We ran r2SCAN+rVV10 on a surface Al atom (bonded to 8 Al, and to Co of the adsorbate; 0.2 Å above the adsorbate-free surface's top heavy atom; one of 2 alike) beside the adsorbed product of the step CCTBA → CO* + C11H10Co2O5* (CCTBA dissociates at its Co-C bond) on bare Al(111) (coverage 0.91 per nm²) (remark: the product may have lower forms) and found that its shortest bond length Al-Al is 2.79 Å, its longest bond length Al-Al is 3.01 Å and its bond length Al-Co (to the adsorbate) is 2.72 Å.